SnMg6S8 (#225)
functional: HSE06
electron band mass: 0.35 m₀

ZnCa4 (#87)
functional: PBEsol
elastic tensor component C33: 48.55 GPa
elastic tensor component C44: 16.53 GPa
Poisson's ratio νH in the Hill approximation: 0.298
vL (polycrystal): 3.982 km s⁻¹
speed of sound (shear waves, polycrystal): 2.136 km s⁻¹
Debye temperature from elastic constants: 220.2 K

RbSbCl3F (#1)
functional: AM05
electron band mass: 0.68 m₀

AlGa2Zr6 (#189)
functional: PBEsol
elastic tensor component C33: 138.3 GPa
elastic tensor component C44: 39.56 GPa
Poisson's ratio νH in the Hill approximation: 0.343
vL (polycrystal): 4.988 km s⁻¹
speed of sound (shear waves, polycrystal): 2.441 km s⁻¹
Debye temperature from elastic constants: 299.4 K

SnAgBa (#194)
functional: MACE-MPA-0 (machine-learned potential)
lowest optical-branch frequency at the BZ center (negative for an imaginary mode): 47.23 cm⁻¹

Nb2SrSi2C (#123)
functional: HSE06
N(E) within ~0.2 eV of EF: 0.308 states/eV per atom
VRH shear modulus G: 84.28 GPa
Young's modulus (Voigt–Reuss–Hill average): 210.6 GPa
elastic tensor component C11: 299.8 GPa
elastic tensor component C12: 113.8 GPa
elastic tensor component C13: 60.47 GPa

Au3Zn (P4/mmm)
functional: r2SCAN
N(E) within ~0.2 eV of EF: 0.264 states/eV per atom
mean magnitude of the group velocity on the Fermi surface: 11.91 10⁵ m/s
polarization-averaged intraband plasma energy: 8.524 eV
intraband plasma frequency ωp (E ∥ ab): 8.508 eV
unscreened plasma frequency along c: 8.556 eV
mean ρ0 × λ over crystal directions: 9.062 10⁻¹⁶ Ω m²

Ru2Ni (#164)
functional: SevenNet-l3i5 (machine-learned potential)
elastic tensor component C44: 75.03 GPa
Poisson's ratio νH in the Hill approximation: 0.317
vL (polycrystal): 5.562 km s⁻¹
speed of sound (shear waves, polycrystal): 2.880 km s⁻¹
Debye temperature from elastic constants: 403.9 K

AlNiSc (#189)
functional: HSE12s
N(E) within ~0.2 eV of EF: 0.596 states/eV per atom

TiWGe2Si2 (F222)
functional: AM05
N(E) within ~0.2 eV of EF: 0.441 states/eV per atom

ZnCd2CaSe4 (#160), at 2 GPa
functional: HSE06
remark: without LO-TO splitting
highest phonon wavenumber at q = 0 (without LO–TO splitting): 269 cm⁻¹

Ga2Cu2SeTe3 (#5), -2.4% biaxial strain in the (001) plane
functional: PBEsol
remark: without LO-TO splitting
highest phonon wavenumber at q = 0 (without LO–TO splitting): 234 cm⁻¹